Computed values

C20H20Br4I2N4 [P-1] by r2SCAN+rVV10 -> hole mass 4° off the (010) normal 2.8 m_0, hole effective mass at 24° from [101] 4.1 m_0, hole mass 18° off the c-axis 28 m_0
RhK$_2$Cl$_2$F$_4$ [I4/mmm] by r2SCAN -> effective hole mass parallel to the ab plane 3.6 m_0, hole effective mass along the c axis 2.3 m_0
RbCr3S5 [C2/m] by r2SCAN -> b-axis hole effective mass 4.2 m_0, hole mass 14° off the c-axis 4.3 m_0, hole effective mass at 14° from the normal to the bc plane 15 m_0
OsRuSb$_4$ [P2/m] by r2SCAN -> hole effective mass at 17° from [10−1] 0.34 m_0, hole effective mass at 24° from the normal to the bc plane 0.37 m_0, b-axis hole effective mass 0.72 m_0
Nb$_2$Ag$_2$BaO$_7$ [Imm2] by r2SCAN -> b-axis hole effective mass 1.6 m_0, hole effective mass along [100] 2.4 m_0, hole effective mass along the c axis 8.3 m_0
WHfO$_4$ [Cmmm] by r2SCAN+U -> b-axis hole effective mass 1.4 m_0, hole effective mass along [100] 1.6 m_0, hole effective mass along the c axis 2.5 m_0
VMnCa$_2$O$_7$ [Cm] by r2SCAN+U -> hole mass 15° off the ab-plane normal 28 m_0, b-axis hole effective mass 49 m_0
Sr2SbH [P4/nmm] by r2SCAN+rVV10 -> effective hole mass parallel to the ab plane 0.64 m_0, hole effective mass along the c axis 0.82 m_0
MgPbNa$_2$O$_4$ [P2/m] by r2SCAN -> hole eff. mass (3° from a) 1.6 m_0, b-axis hole effective mass 5.5 m_0, hole mass 3° off the ab-plane normal 20 m_0
Mn$_2$AtCl$_3$ [P-3m1] by r2SCAN+U+rVV10 -> effective hole mass parallel to the ab plane 1.1 m_0
NiBiSbO$_6$ [P4$_2$nm] by r2SCAN+U -> effective hole mass parallel to the ab plane 16 m_0, hole effective mass along the c axis 4.8 m_0
C$_7$H$_{13}$NO$_4$ [Pc] by r2SCAN+rVV10 -> b-axis hole effective mass 3.6 m_0, hole mass 4° off the c-axis 9.5 m_0, hole effective mass at 4° from the normal to the bc plane 38 m_0
AlLiPo$_2$ [I-42d] by r2SCAN+rVV10 -> effective hole mass parallel to the ab plane 0.68 m_0, hole effective mass along the c axis 0.38 m_0
MgCs$_4$Cl$_6$ [R-3c] by r2SCAN+rVV10 -> effective hole mass parallel to the ab plane 17 m_0, hole effective mass along the c axis 21 m_0
NpCuSe$_2$ [P2$_1$/c] by r2SCAN -> effective hole mass m$_h$ parallel to [10−1] 0.79 m_0, b-axis hole effective mass 2.3 m_0, hole effective mass at 3° from [101] 3.7 m_0
HgC$_{12}$N$_6$H$_8$Br$_2$ [P-1] by r2SCAN+rVV10 -> hole effective mass at 6° from [011] 0.88 m_0, hole effective mass at 5° from [01−1] 4.0 m_0